DFT results

| compound | space group | system | method | remark | cell spin magnetic moment [μ_B] | maximum local spin moment [μ_B] |
|---|---|---|---|---|---|---|
| KNa2Au3As2 | R-3m | neutral As vacancy, 32-atom cell | LDA | doubtful | 0.001 | 0.000 |
| monoclinic Ga2AlP3 | Cc, monoclinic | neutral vacant aluminum site, 48-atom supercell | WC | doubtful: the moment doesn't fit the electron count, so bands are partly filled on this k-mesh | 1.514 | 0.493 |